First-principles data

cubic MgMnRhPt [F-43m], (110) surface, 8.6 Å slab; PBEsol+DMFT; highest long-lived on-site d-electron moment in the paramagnetic (PM) phase 4.017 μ_B; largest instantaneous d-shell magnetic moment 4.106 μ_B
Cu2Sb-type manganese aluminum germanide, Pd-for-Mn substitution, 1 out of 8; PBEsol+DMFT; highest long-lived on-site d-electron moment in the paramagnetic (PM) phase 2.397 μ_B; largest instantaneous d-shell magnetic moment 2.854 μ_B